Calculated properties

the gas-phase dissociative electron attachment e⁻ + MgCl(NEtMe) → MgCl⁻ + NEtMe by ωB97M-V//ωB97X-D3(BJ) (remark: not checked against measurements) => thermodynamic energy threshold E_thr at 0 K 1.34 eV
NbP [I41md], free-standing 0.67 nm thick (100) film, 4 atomic layers, with 2.6 N atoms/nm² adsorbed in an ordered layer on the top face, 300 K, current along [010], by projection on atomic spheres by r2SCAN (remark: magnetic here, unlike the bulk, perhaps spuriously; functionals differ widely on its moments) => fraction of the ballistic conductance carried by the adsorbed N atoms 2.5 %, G_layer/G_total (ballistic, layer 1 from the top, Nb/P) 30.6 %, G_layer/G_total (ballistic, layer 2 from the top, Nb/P) 17.0 %, G_layer/G_total (ballistic, layer 3 from the top, Nb/P) 20.0 %, G_layer/G_total (ballistic, layer 4 from the top, Nb/P) 29.9 %
bare, unpassivated (001) surface of the monoclinic polymorph of HfO2, surface Hf atom (bonded to 4 O, and to 2 O of the adsorbate; 0.7 Å below the adsorbate-free surface's top heavy atom) beside reacted hexafluoroacetylacetone (enol) (split into C5HF6O2 (on Hf and O) and H (on O)), 0.95 nm⁻² coverage by r2SCAN ΔSCF on r2SCAN+rVV10 geometries (remark: its lab check passed, but had no case like this; the surface is metastable, as it has a lower form; other products may be lower; less sure for a transition metal in a compound) => Hf 4f7/2 CLS relative to the substrate component -0.27 eV, initial-state Hf 4f7/2 chemical shift referenced to the substrate signal -0.43 eV, relaxation contribution to the Hf 4f7/2 chemical shift with respect to the substrate peak 0.16 eV
clean Si(001)-2×1 with rebonded SB steps, reaction C2H2(g) → C2H2* (addition to dangling bonds; one C atom bonds to each site) at two neighbouring rebonded atoms at a step's foot (bare Si and bare Si), 4.73 nm² cell by r2SCAN+rVV10 (remark: not checked against measurements; a structure isn't fully relaxed; the steps were kept buckled, though a level form with spins is lower in some methods; the surface has already gained unpaired spins) => binding energy before reaction (negative if bound) -3.11 eV
perovskite CaTiO3 with 6 Pb for Ca in 8 formula units, one quasi-random cell, stress-free, space group Pmm2, pseudocubic axes a ≤ b ≤ c, single domain at 0 K and fixed strain by r2SCAN+rVV10 with PBEsol's Born charges and ε∞ (remark: this method missed its lab check; functionals give different forms of the perovskite cell; the cell is polar, so this may be a frozen ferroelectric's response; r2SCAN+rVV10 overestimates undoped CaTiO3's permittivity) => mean static relative permittivity 45.7, εs along a 58.0, b-axis static dielectric constant 58.7, static permittivity εc 20.4
a-In–Ga–Zn–O with cation ratio In:Ga:Zn = 1:4:1, Zn atom (bonded to 5 O; 2.54 Å from the defect) at interstitial H (charge +1; as a hydroxyl; nearest metals Zn at 2.5 Å, Ga at 2.6 Å, In at 2.6 Å, Ga at 2.8 Å and Ga at 2.8 Å) by r2SCAN (remark: such values missed their lab check; a learned potential made the glass; includes a lasting rearrangement of the glass) => ⁶⁷Zn quadrupolar coupling constant C_Q 15.2 MHz, asymmetry ηQ of the quadrupole coupling tensor 0.12
amorphous In-Ga-Zn oxide (In:Ga:Zn = 3:2:1), H atom (of a hydroxyl; nearest O at 0.973 and 2.23 Å; its O has Ga at 1.93 Å (which has 4 O), In at 2.33 Å (6 O), In at 2.60 Å (6 O)) at interstitial H (charge +1; as a hydroxyl; nearest metals Ga at 2.4 Å, Zn at 2.7 Å, In at 2.7 Å, Ga at 2.8 Å and In at 3.2 Å) by HSE06 on r2SCAN geometries (remark: such values missed their lab check, which had only other elements; a learned potential made the glass) => NQCC C_Q for ²H 0.279 MHz, asymmetry ηQ of the quadrupole coupling tensor 0.04
a-La2O3/a-HfO2 interface with a nearby oxygen vacancy, 1.2 Å from interface 1 in a-La2O3, coordinated by 1 Hf and 3 La by HSE06 (remark: one site in one model) => net spin moment of the cell at charge 0 0.00 μ_B, minimum lanthanum–lanthanum separation across the vacancy in the 0 charge state 3.43 Å
an O vacancy near the interface of amorphous Al2O3 on ZnO(11-20), 2.3 Å into the amorphous Al2O3 from interface 2, at a site bonded to 3 Al by r2SCAN (remark: one site in one model; a nearby site is lower; a lower state of another sort isn't counted; not converged with the cell's size; a lower structure may be missing; the same calculation in HSE06 missed its lab check) => defect effective U parameter centered on charge state +1 1.00 eV
rutile SnO2 [P4_2/mnm], vacancy-Zn pair (VO–ZnSn), charge +1, spin 1/2, about Cs symmetry, nucleus: Zn with 4 O at 1.93 to 2.07 Å, part of the defect, 2.3 Å from the atom with the most spin by PBEsol on HSE06 geometries => ⁶⁷Zn electric quadrupole coupling e²qQ/h 24.5 MHz, spin-up minus spin-down electron count in the atom's Voronoi cell -0.005 electrons
alpha-Bi2Se3, Ar at an interstitial site (Ar_i) by r2SCAN+rVV10 => Q_Bader(Ar), q = 0 -0.07 e
gaseous N(OH), name: hydroxonitrogen by binary-encounter-Bethe (BEB) theory on G0W0 levels//ωB97X-D3(BJ) (remark: not checked against measurements) => electron energy at the peak of the ionisation cross section 94 eV
freestanding (0001)-oriented film of wurtzite AlN (P63mc, 7 cation layers thick), 2 × 2, OH⁻ and H⁺ adsorbed on the positive and negative faces respectively, 3 of each per cell, 1 La for Al per 33 Å² cell in the outermost cation layer on the negative side by r2SCAN+rVV10 (remark: not checked against measurements; includes a lasting rearrangement of the host; sensitive to the arrangement of H) => vacuum-level step change ΔΔE_vac (doped minus undoped, positive minus negative side of the polarisation) 1.87 eV
hexagonal GeO2, vacancy-Hf pair (VO–HfGe), energetically preferred configuration in each charge state by DD-r2SCAN (remark: the pair may not be bound; its two charges lie on unlike sites or axes; not checked against measurements) => (2+/0) level relative to the valence band maximum 4.58 eV, pressure coefficient of ε(+2/0) − EV 5 meV/GPa, linear pressure coefficient of E_CBM − ε(+2/0) 42 meV/GPa
SiCl4 adsorbed on Co/Si-terminated CoSi(100) precovered with 1.3 iPr-amd per nm², 1.56 nm² cell, iPr-amd: N,N'-diisopropylacetamidinate by optB88-vdW//rev-vdW-DF2 (remark: the same calculation in rev-vdW-DF2 missed its lab check on clean surfaces; the clean surface's cell may differ in width) => weakening of adsorption relative to the clean surface (positive if weaker) 0.05 eV
clean β-Ga2O3(010) slab, F atom (bonded to Mo; F-Mo 1.86 Å) of intact adsorbed MoF6, 0.73 nm⁻² coverage by r2SCAN ΔSCF on r2SCAN+rVV10 geometries (remark: not checked against measurements; the surface is metastable, as it has a lower form; partly dissociated, with a bond stretched by over 18%; at best metastable, as a reacted form is lower; a bond of the surface opens; less sure, as electrons probably drifted into a level that the hole pulls down) => EB(F 1s) − EB(F 1s, F bonded to Mo in MoF6 gas) -3.24 eV, screening contribution to the F 1s binding energy shift with respect to F bound to Mo in gaseous MoF6 -1.33 eV
Co at the Σ17 (410)[001] symmetric tilt grain boundary in fcc Cu, substituting for Cu, 3.79 solute atoms per nm² by r2SCAN + Landauer transport (remark: this method missed its lab check on pure metals' clean boundaries; the functionals differ widely on the added resistance; what a magnetic solute adds depends strongly on the functional; may not be converged) => spin-up specific resistance 0.261 fΩ m², specific resistance of the spin-down channel 0.383 fΩ m²
SiH3 on I-covered, Si-terminated TiSi2(111) (C54 phase, I coverage 6.6 nm⁻²), periodic surface cell of 1.36 square nanometres by rev-vdW-DF2 (remark: this method missed its lab check on clean surfaces; the surface itself rearranges) => ΔE_form (ref. SiH4(g) and H2(g)) 0.07 eV, weakening of adsorption relative to the clean surface (positive if weaker) 0.47 eV
β-ZrF4(100) plus one ZrF4 formula unit, ligand transfer F* + AlCl3 → Cl* + AlFCl2, which hands Cl to the added Zr atom (originally bonded to 6 F), in-plane supercell area: 1.54 nm2 by HSE06-D3(BJ)//r2SCAN+rVV10 (remark: r2SCAN+rVV10 missed its lab check on barriers; a lower path may exist) => Ea from the adsorbed state 0.80 eV, energy of the transition state relative to the isolated reactants -1.05 eV, reverse barrier from the adsorbed products 0.13 eV, effective activation energy Ea,eff (largest uphill climb from any state to a later one, desorption included) 1.87 eV
a-In–Ga–Zn–O with cation ratio In:Ga:Zn = 2:3:1, Zn atom (bonded to 4 O; 2.77 Å from the defect) at interstitial H (charge -1; as a hydroxyl; nearest metals Ga at 2.3 Å, Zn at 2.5 Å, Zn at 2.8 Å, Ga at 2.9 Å and In at 2.9 Å) by r2SCAN (remark: not checked against measurements; a learned potential made the glass; it may ionize in a larger cell; metals trap two of the electrons, and in HSE06 such forms are almost never as stable as charge +1; without the cell's charged background, about 0.2 eV higher per unit of positive charge; with the core hole its sign may differ) => initial-state contribution to the Zn 1s binding energy shift from the average over Zn atoms in the defect-free film -0.30 eV, Zn 1s binding energy shift in the initial-state approximation, relative to the same atom without the defect -0.04 eV
amorphous Ga-Zn mixed oxide with a molar Ga-to-Zn ratio of 1:2, Zn atom (bonded to 5 O; to 4 O without the defect; 2.38 Å from the defect) at interstitial H (charge -1; as a hydroxyl; nearest metals Zn at 2.2 Å, Zn at 2.4 Å, Zn at 2.4 Å, Zn at 2.4 Å and Zn at 2.7 Å) by LAK on r2SCAN geometries (remark: such values missed their lab check; a learned potential made the glass; metals trap two of the electrons, and in HSE06 such forms are almost never as stable as charge +1; includes a lasting rearrangement of the glass) => ⁶⁷Zn quadrupolar coupling constant C_Q 15.5 MHz
previously bare (111) facet of bixbyite-phase Y2O3 on which O atoms at an areal density of 4.6 nm⁻² have each been replaced with 2 Br, removal of one surface atom as YBr3(g), in-plane supercell area: 1.94 nm2 by HSE06//r2SCAN+rVV10 (remark: not checked against measurements; a rebuilt layer, which a real surface needn't reach; an upper bound) => removal energy at the easiest site found, with any ligands taken from the surface 1.70 eV
Pd2Al3 [P-3m1], D5_13, tensile loading in the [10-10] direction under uniaxial stress by RPBE => Cauchy stress at 15% tensile strain 12.2 GPa, Cauchy stress at 17.5% tensile strain 12.4 GPa, Cauchy stress at 20% tensile strain 12.4 GPa, Cauchy stress at 22.5% tensile strain 12.3 GPa, Cauchy stress at 25% tensile strain 11.9 GPa
aqueous-phase HF attack that cleaves the Hf–O bond of the Hf-silicate model cluster HfF3-OSi(OH)3, 3 additional explicit waters, etchant concentration 1 mol L⁻¹, via initial coordination of the entering ligand to the metal, not the lowest route located by ωB97M-V/SMD//B3LYP-D4 (remark: this method missed its lab check; the metal has fewer neighbors than in many solids, so may react far more easily than its film; the metal may hold too few waters; ωB97M-V's barriers on metals are below measured ones; forms with a further bridge, which can be much lower, were left out) => Gibbs energy of activation at 25 °C taken as the largest increase from the reactants or any preceding minimum 43.6 kJ/mol
a-In–Ga–Zn–O with cation ratio In:Ga:Zn = 2:1:3, O atom (bonded to 1 In and 3 Zn; 3.28 Å from the defect) at an O vacancy holding one H (charge -1; as H on metal; the missing O was bonded to 1 In and 3 Zn; nearest metals In at 1.6 Å, Zn at 2.0 Å, Zn at 2.0 Å, Zn at 2.2 Å and Zn at 3.1 Å) by r2SCAN (remark: not checked against measurements; a learned potential made the glass; it may ionize in a larger cell; metals trap two of the electrons, and in HSE06 such forms are almost never as stable as charge +1; without the cell's charged background, about 0.2 eV higher per unit of positive charge; with the core hole its sign may differ) => initial-state contribution to the O 1s binding energy shift from the average over O atoms in the defect-free film -0.45 eV, O 1s binding energy shift in the initial-state approximation, relative to the same atom without the defect 0.15 eV
elementary step Al(N(CH3)2)Cl2* → Cl* + Al(N(CH3)2)Cl* on the Al termination of Ni2Al3(10-11) by optB88-vdW//rev-vdW-DF2 (remark: this method puts whole depositions too far uphill) => reaction energy E_rxn, non-interacting separate adsorbates 0.10 eV
the reaction Ir(EtCp)(cod)* → Ir(cyclo[C(CHCH3)CHCHCHCH])(cod)* + H* on Ir(211) precovered with 1.1 (EtCp) per nm², 1.82 nm² cell, cod: 1,5-cyclooctadiene by harmonic transition-state theory on optB88-vdW//rev-vdW-DF2 (remark: the same calculation in rev-vdW-DF2 missed its lab check on clean surfaces' barriers; the layer rearranges into a higher form than its reference, and a lower one may exist; the search may have missed a lower arrangement of the layer; any barrier to entering the layer is left out; may be too fast, as any rise to the separated fragments isn't counted) => log10 of the probability of reaction per impinging gas molecule at 300 °C, provided the layer does not block it 0.0
amorphous SiOCN (hydrogen content 11 at.%, cell composition Si40O40N18C10H14), reaction Si-C + H2S → Si-SH + H-C of one molecule with one Si-C bond, representative 1.88 Å bond, attacked Si with 2 O, 1 N and 1 C neighbours, leaving C with 4 Si neighbours at 105°, 111° and 122° to the bond by r2SCAN+rVV10 (remark: this method missed its lab check on reaction energies; the glass is a bond-switching model) => G(products) − G(reactants) at 25 °C with each gas at 1 bar 1.48 eV, G(products) − G(reactants) at 400 °C with each gas at 1 bar 2.15 eV, G(products) − G(reactants) at 900 °C with each gas at 1 bar 3.01 eV
ZrSiO4 [I41/amd], Al on Si's site next to a vacancy of O, in its lowest form at each charge by HSE06 (remark: the supercell may bias an open shell's anisotropy; not checked against measurements) => hydrostatic strain-induced shift in formation energy for charge state q = 0 at ΔV/V = -1.5% 30 meV, hydrostatic strain-induced shift in formation energy for charge state q = 0 at ΔV/V = +1.5% -41 meV, formation energy at -2% (001) biaxial strain relative to the unstrained crystal, q = 0 -38 meV, formation energy at +2% (001) biaxial strain relative to the unstrained crystal, q = 0 -10 meV, change in defect formation energy at -1% strain under uniaxial stress along [100] for charge state 0, most favorable orientation -11 meV, change in defect formation energy at +1% strain under uniaxial stress along [100] for charge state 0, most favorable orientation -11 meV
ScAl [Pm-3m], Cd diffusion by exchange with a vacancy, Al-site substitutional–vacancy pair, vacancy also on the Al site by r2SCAN (remark: not checked against measurements) => Eb(solute–vacancy), with Eb > 0 for attraction 0.01 eV
am-InGaZnO4, O atom (bonded to 2 In, 1 Ga and 1 Zn; 3.46 Å from the defect) at an O vacancy with one H 4.2 Å away (charge -1; as H on metal; the missing O was bonded to 2 In, 1 Ga and 1 Zn; the metals nearest to the vacant site are In at 1.6 Å, In at 2.0 Å, Zn at 2.2 Å, Ga at 3.3 Å and Ga at 3.4 Å) by HSE06 on r2SCAN geometries (remark: such values missed their lab check; a learned potential made the glass; metals trap two of the electrons, and in HSE06 such forms are almost never as stable as charge +1) => C_Q(¹⁷O) -2.35 MHz
IrAl [Pm-3m], randomly placed Mg atoms on Al sites, defect-to-lattice-site ratio 11.8:100, corresponding to 24% of the aluminum positions by LDA on PBEsol geometries => g(EF), electronic density of states per atom at the Fermi level 0.13 states/(eV atom)